bare Cu(111), surface Cu atom (bonded to H and 9 Cu; level with the adsorbate-free surface's top heavy atom; one of 2 alike) beside reacted AlH3(NEtMe2) (split into C4H13AlN (on Cu) and H (on Cu)), coverage 1.14 per nm²
functional: r²SCAN+rVV10
remark: other products may be lower
r(Cu-H): 1.76 Å
minimum Cu–Cu bond length: 2.51 Å
length of the longest copper–copper bond: 2.55 Å